{"compound": "clean (100)-oriented TiN surface", "system": "reaction [C5H7O2]* + Mo(NMe2)4 → NMe2* + [C5H7O2]Mo(NMe2)3* (Mo(NMe2)4 = tetrakis(dimethylamido)molybdenum) at a full inhibitor layer of acetylacetone (enol) (bound by Hacac → C5H7O2* + ½ H2; 3.4 per nm²), less one molecule per cell,, A = 1.78 nm², P = 10 Pa", "method": "transition-state theory on r²SCAN+rVV10", "remark": "not checked against measurements; an unconfirmed saddle; other bonds change too; the product can fall back, so it assumes a further step that takes 1 s; with estimated vibrations", "lg(r_net / s⁻¹) per site, competing pathways excluded, T = 150 °C": -25.9, "lg(r_net / s⁻¹) per site, competing pathways excluded, T = 250 °C": -22.2, "lg(r_net / s⁻¹) per site, competing pathways excluded, T = 350 °C": -20.7}
{"compound": "the gas-phase dissociative ionization e⁻ + W(PF3)3 → W(PF3)2 + PF3⁺ + 2 e⁻", "method": "PBE0-D3(BJ)//ωB97X-D3(BJ)", "remark": "not checked against measurements", "thermochemical threshold Eth(0 K) [eV]": 14.17}
{"compound": "gas-phase dissociative electron attachment e⁻ + Ge(CH2Ph)Cl3 → Ge(CH2Ph)Cl2 + Cl⁻", "method": "PBE0-D3(BJ)//ωB97X-D3(BJ)", "remark": "not checked against measurements", "thermochemical threshold Eth(0 K) [eV]": 0.38}
{"compound": "atomic S on OH-terminated amorphous HfO2 (6.7 OH nm⁻²)", "system": "surface concentration 0.84E14 cm-2", "method": "r²SCAN+rVV10", "remark": "one small patch, and a learned potential made the glass; a bond of the surface opens", "closest bonding distance of adsorbate S to surface O [Å]": 1.74}
{"compound": "amorphous InGaZn4O7 capped with amorphous Al2O3", "system": "Zn atom (bonded to 6 O at 1.93 to 2.29 Å; 0.1 Å into the amorphous Al2O3 from the interface) in a stack", "method": "r²SCAN ΔSCF on HSE06 geometries", "remark": "atoms' shifts narrowly missed their lab check; one small model of the interface; includes this model's interface dipole", "Zn 2p binding energy shift relative to the average inside the amorphous InGaZn4O7 [eV]": -0.34}
{"compound": "tetragonal P42/nmc ZrO2 with Ce substituting 9.38% of the cations", "system": "σ = 0, single SQS configuration, Zr29Ce3O64", "method": "LDA", "remark": "the same calculation in r2SCAN+rVV10 missed its lab check", "energy difference from the polar Pca2_1 phase, E − E(Pca2_1) [meV per formula unit]": -13.7}
{"compound": "fluorite-type CoSi2", "space_group": "Fm-3m", "system": "S on Si's site", "method": "PBEsol", "remark": "not checked against measurements", "ΔE^f (hydrostatic, ΔV/V0 = -1.5%) [meV]": -2, "ΔE^f (hydrostatic, ΔV/V0 = +1.5%) [meV]": 0, "E_f(ε) − E_f(0) for biaxial strain ε = -2% in the (001) plane [meV]": -2, "E_f(ε) − E_f(0) for biaxial strain ε = +2% in the (001) plane [meV]": -8, "formation energy relative to the unstrained crystal at -1% strain under [100] uniaxial stress [meV]": -1, "formation energy relative to the unstrained crystal at +1% strain under [100] uniaxial stress [meV]": 0}
{"compound": "niobium", "space_group": "Im-3m, no. 229", "system": "freestanding 1.83-nm-thick (100)-oriented thin film, 11 monolayers, 300 K, transport along [001]", "method": "r2SCAN", "remark": "not checked against measurements", "ballistic conductance divided by width (Gb/W) [G₀/nm]": 28.7, "ballistic conductance per unit area [×10¹⁵ S/m²]": 1.22, "ballistic conductance per area normalized to the bulk value": 0.638, "relative conductivity σ/σ_bulk (constant-τ approximation, same τ for both)": 0.519}
{"compound": "the gas-phase reaction Ru(C6H6)(chd) + Si(O)(OSiH3)3 → Ru(cyclo[CH2CHCHCHCHCH])(C6H6) + Si(OH)(OSiH3)3", "system": "second reactant: a molecular model of a non-bridging oxygen, which is an Si-O radical; surface modeled: silica; chd: 1,3-cyclohexadiene", "method": "r²SCAN-D4//ωB97X-D3(BJ)", "remark": "not checked against measurements", "heat of reaction ΔH at 298 K [kJ mol⁻¹]": -146.8}
{"compound": "one K atom on free-standing graphene with a six-atom hole (one ring) whose 6 rim atoms each carry one F", "system": "at the transition state for passing through", "method": "r²SCAN+rVV10", "out-of-plane distance from the center plane of the sheet [Å]": 0.02, "Bader charge on the K atom [e]": 0.88, "K magnetic moment (Hirshfeld) [Bohr magnetons]": 0.00, "total magnetic moment [Bohr magnetons]": 0, "nearest-neighbor K–F distance [Å]": 2.34, "nearest-neighbor K–C distance [Å]": 2.71}
{"compound": "InGaZnO4", "space_group": "P2/m", "system": "Sn on Ga's site, with its cations ordered, in its lowest form at each charge", "method": "HSE06", "remark": "not checked against measurements", "relaxation volume (charge state +1, electron reservoir at the VBM) [Å³]": 9.6, "relaxation volume at charge +1, Fermi level at the bottom of the conduction band [Å³]": 13.3, "strain derivative of the defect formation energy, dE_f/dε, for biaxial tension in the (001) plane, q = +1, EF at the VBM [meV/%]": 13, "rate of change of formation energy with axial tensile strain, stress applied along [100] only, charge +1, electron chemical potential at the valence band maximum [meV/%]": -4}
{"compound": "pristine Mo(110)", "system": "C atom (bonded to H, C and S, and to 2 Mo of the surface) of intact adsorbed thiophene, areal coverage of 0.89 per square nanometer", "method": "r²SCAN on r²SCAN+rVV10 geometries", "remark": "at best metastable, as a reacted form is lower", "ground-state q_Bader(C) [e]": -0.49, "final-state partial charge on C from Bader analysis, including the charge of the core hole [e]": -1.17, "Bader electrons gained by the adsorbate upon core-hole creation (overestimates the charge transfer)": 0.81}
{"compound": "free-standing (111) slab of polar orthorhombic (Pca21) ZrO2 with 6 cation layers", "system": "polar axis [001], no adsorbates", "method": "r²SCAN+rVV10", "remark": "not checked against measurements; includes the effect of the field from its faces' net charge", "surface excess energy per unit area relative to the parent crystal, averaged over both sides [J m-2]": 1.619, "energy measured from that of the bulk P21/c monoclinic structure [meV per cation]": 420.1}
{"compound": "dissociative electron ionisation of an isolated TiCl(NH2)3 molecule giving neutral Ti(NH2)3, Cl⁺ and 2 outgoing electrons", "method": "r²SCAN-D4//ωB97X-D3(BJ)", "remark": "not checked against measurements", "thermochemical threshold Eth(0 K) [eV]": 17.75}
{"compound": "monoclinic (P21/c) HfO2 with Si on 6.25% of the cation sites, with the dopants filling adjacent cation planes in turn, normal to the polar phase's b axis", "system": "stress-free, Hf30Si2O64 cell", "method": "r²SCAN+rVV10", "remark": "not checked against measurements", "mean high-frequency relative permittivity": 4.49}
{"compound": "gas-phase electron-impact dissociative ionization e + IrO(OH)2 → IrO(OH)⁺ + OH + 2e", "method": "PBE0-D3(BJ)//ωB97X-D3(BJ)", "remark": "not checked against measurements", "thermochemical threshold Eth(0 K) [eV]": 12.71}